AM05 gives the (100) surface of tetragonal HfRhNiZn (#119) (6.0 Å film) (remark: doubtful: it includes the strain energy of another functional's geometry) a surface energy γ of 2.4 J/m2.

mBEEF gives the (100) surface of NbWMo4 (Cmm2) (4.7 Å film) (remark: doubtful: it includes the strain energy of another functional's geometry) a surface energy γ of 3.3 J/m2.

r²SCAN+SOC gives the (001) surface of monoclinic Sr4IrPd (#15) (6.4 Å film) (remark: doubtful: it includes the strain energy of another functional's geometry) a surface energy γ of 0.4 J/m2.

SCAN+rVV10 predicts that the (001) surface of tetragonal Pt2Cu (#139) (11.2 Å film) (remark: doubtful: it includes the strain energy of another functional's geometry) has a surface energy γ of 2.4 J/m2.

SOGGA gives the (11-20) surface of hexagonal Y2CuAs2 (#194) (6.1 Å film) (remark: doubtful: it includes the strain energy of another functional's geometry) a surface energy γ of 1.5 J/m2.

SOGGA gives the (100) surface of Ta2PtPd4 (C2/m) (13.3 Å film) (remark: doubtful: it includes the strain energy of another functional's geometry) a surface energy γ of 2.5 J/m2.

SevenNet-0 (machine-learned potential) predicts that the (110) surface of WMn2Al (Fm-3m) (8.3 Å film) has a surface energy γ of 2.3 J/m2.

MS0 predicts that the (11-20) surface of trigonal KTlAu2Te2 (#164) (11.6 Å film) (remark: doubtful: it includes the strain energy of another functional's geometry) has a surface energy γ of 0.3 J/m2.

HSE gives the (110) surface of V4MoPt5 (P4/mmm) (7.6 Å film) (remark: doubtful: it includes the strain energy of another functional's geometry) a surface energy γ of 2.9 J/m2.

GGA-PBEsol gives the (100) surface of CaNi2Ga2 (P4/nmm) (6.2 Å film) a surface energy γ of 1.3 J/m2.

GGA-PBEsol predicts that the (001) surface of orthorhombic YPdAl (11.5 Å film) has a surface energy γ of 1.6 J/m2.

r²SCAN+SOC predicts that the (110) surface of tetragonal Hg2STe (#122) (6.6 Å film) (remark: doubtful: it includes the strain energy of another functional's geometry) has a surface energy γ of 0.2 J/m2.

PET-MAD-S 1.6+D3(BJ) (machine-learned potential) predicts that the (10-10) surface of rhombohedral YScN2 (#166) (5.7 Å film) has a surface energy γ of 3.1 J/m2.

MS2 gives the (100) surface of tetragonal K2PtH4 (#136) (13.9 Å film) (remark: doubtful: it includes the strain energy of another functional's geometry) a surface energy γ of 0.2 J/m2.

HISS gives the (110) surface of VPd (Pnma) (3.9 Å film) (remark: doubtful: it includes the strain energy of another functional's geometry) a surface energy γ of 1.7 J/m2.

PET-OMAD-S (machine-learned potential) gives the (110) surface of WRhPt (I4mm) (3.9 Å film) a surface energy γ of 2.8 J/m2.

r²SCAN gives the (110) surface of monoclinic Ta3NbC (#12) (6.3 Å film) a surface energy γ of 3.3 J/m2.

GGA-PBEsol gives the (101) surface of tetragonal BaFe2Si2 (#139) (3.8 Å film) a surface energy γ of 1.6 J/m2.

GGA-PBEsol gives the (10-10) surface of hexagonal PdZn5 (#189) (4.1 Å film) a surface energy γ of 1.2 J/m2.

GGA-PBEsol predicts that the (11-20) surface of rhombohedral CdZn4S2Se3 (#160) (6.0 Å film) has a surface energy γ of 0.4 J/m2.

rVV10 predicts that the (10-10) surface of Pt8Ag (P-31m) (8.3 Å film) (remark: doubtful: it includes the strain energy of another functional's geometry) has a surface energy γ of 2.1 J/m2.

BEEF-vdW gives the (001) surface of orthorhombic Y2Ge3 (#71) (12.5 Å film) (remark: doubtful: it includes the strain energy of another functional's geometry) a surface energy γ of 1.7 J/m2.

HSE gives the (001) surface of V2MoGe6 (C222) (13.2 Å film) (remark: doubtful: it includes the strain energy of another functional's geometry) a surface energy γ of 1.0 J/m2.

PET-OMat-S (machine-learned potential) gives the (100) surface of PuTe2 (P4/nmm) (10.9 Å film) a surface energy γ of 0.5 J/m2.